Computed values

Cs2PbSnI4Br2 (Pmmm) was studied in HSE03, where its calculated E_g equals 0.83 eV.
Cs3Mg3Br7Cl2 (C2/m) was studied in PBEsol+D3(BJ), where its calculated E_g equals 4.00 eV.